Simulation summary

F-43m BP containing 6.7×10²⁰ cm⁻³ of Te_P defects (1.56% of P sites), periodic array of neutral dopants, at the undoped r2SCAN lattice, no spin-orbit coupling
functional: LAK on r2SCAN geometries
remark: the same calculation in HSE06 missed its lab check
optical effective mass m*_opt from rigidly filling the undoped host's conduction band with as many electrons: 0.378 m_0
unscreened plasma energy of the undoped host in the rigid-band approximation at the same electron concentration: 1.56 eV

antimony-doped 2H-MoTe2 (P63/mmc) at a doping level of 5.4×10²⁰ atoms/cm³ (2.08% Te-site substitution), bulk layered crystal, periodic array of neutral dopants, at the undoped r2SCAN+rVV10 lattice, no spin-orbit coupling
functional: HSE06 on r2SCAN+rVV10 geometries
remark: this method missed its lab check; the sampled k-points may miss some valleys
m*_opt (undoped host + jellium, same hole concentration): 1.09 m_0
unscreened intraband plasma energy ħω_p of the undoped host cell charged with an equal number of holes in jellium: 0.828 eV

F-43m GaP containing 3.9×10²⁰ cm⁻³ of Se_P defects (1.56% of P sites), periodic array of neutral dopants, at the undoped r2SCAN lattice, no spin-orbit coupling
functional: LAK on r2SCAN geometries
remark: the same calculation in HSE06 missed its lab check; the sampled k-points may miss some valleys
optical effective mass m*_opt of the dopant-free host with as many extra electrons and a uniform neutralizing background: 0.401 m_0
bare plasma energy of the jellium-doped host at the same electron density: 1.15 eV

InAlP2 (P-4m2) with Zn on 6.25% of the Al sites (6.8×10²⁰ cm⁻³), ordered alloy, periodic array of neutral dopants, at the undoped r2SCAN lattice, no spin-orbit coupling
functional: HSE06 on r2SCAN geometries
remark: this method missed its lab check
conductivity effective mass of the undoped host with the same number of holes in the rigid-band model: 0.637 m_0
unscreened Drude plasma frequency of the pure host with equivalent rigid-band hole doping: 1.21 eV

BAs (F-43m) with Ge on 1.56% of the B sites (5.7×10²⁰ cm⁻³), periodic array of neutral dopants, at the undoped r2SCAN lattice, no spin-orbit coupling
functional: LAK on r2SCAN geometries
remark: the same calculation in HSE06 missed its lab check
optical effective mass m*_opt from rigidly filling the undoped host's conduction band with as many electrons: 0.335 m_0
unscreened plasma energy of the undoped host in the rigid-band approximation at the same electron concentration: 1.53 eV

InAlP2 (P-4m2) with a substitutional Cd concentration of 3.4×10²⁰/cm³ (3.12% of In lattice sites), ordered alloy, periodic array of neutral dopants, at the undoped r2SCAN lattice, no spin-orbit coupling
functional: TASK on r2SCAN geometries
remark: the same calculation in HSE06 missed its lab check
m*_opt (undoped host + jellium, same hole concentration): 0.581 m_0
unscreened intraband plasma energy ħω_p of the undoped host cell charged with an equal number of holes in jellium: 0.898 eV

bulk SiGe (F-43m) in which V substitutes for 6.25% of the Ge (N_V = 1.5×10²¹ cm⁻³), ordered alloy, periodic array of neutral dopants, at the undoped r2SCAN lattice, no spin-orbit coupling
functional: TASK on r2SCAN geometries
remark: the same calculation in HSE06 missed its lab check
conductivity effective mass of the undoped host with the same number of holes in the rigid-band model: 0.321 m_0
unscreened Drude plasma frequency of the pure host with equivalent rigid-band hole doping: 2.51 eV

InAlP2 (P-4m2) at a substitutional Be doping level of 1.4×10²¹/cm³ (12.5% of In positions), ordered alloy, periodic array of neutral dopants, at the undoped r2SCAN lattice, no spin-orbit coupling
functional: LAK on r2SCAN geometries
remark: the same calculation in HSE06 missed its lab check
conductivity effective mass of the undoped host with the same number of holes in the rigid-band model: 0.733 m_0
unscreened Drude plasma frequency of the pure host with equivalent rigid-band hole doping: 1.60 eV

S-doped InAlP2 (P4̅m2), 3.12% S_P, 6.8×10²⁰ cm⁻³, ordered alloy, periodic array of neutral dopants, at the undoped r2SCAN lattice, no spin-orbit coupling
functional: HSE06 on r2SCAN geometries
remark: this method missed its lab check
optical effective mass m*_opt from rigidly filling the undoped host's conduction band with as many electrons: 0.430 m_0
unscreened plasma energy of the undoped host in the rigid-band approximation at the same electron concentration: 1.48 eV